Computed values

Formula & Symmetry & Theory & Shear modulus [GPa] & Young's modulus [GPa] \\
\hline
AuIn$_{15}$As$_{16}$ & I-43m & r²SCAN+rVV10 & 20 & 55 \\
Li$_2$Ba$_4$Cd$_3$As$_6$ & Cmcm & r²SCAN+rVV10 & 33 & 80 \\
PtGeSe & Pca2$_1$ & r²SCAN+rVV10 & 79 & 200 \\
ScPt$_2$In$_2$ & P-3m1 & r2SCAN & 51 & 135 \\
Hf4AlN2 & Cmcm & r2SCAN & 106 & 267 \\
Co$_{16}$Ru$_{47}$Ge & Cm & r2SCAN & 152 & 388 \\
ScNiZn & Cmcm & r2SCAN & 52 & 136 \\
Li2Fe3SbO8 & P63mc & r²SCAN+U & 78 & 200 \\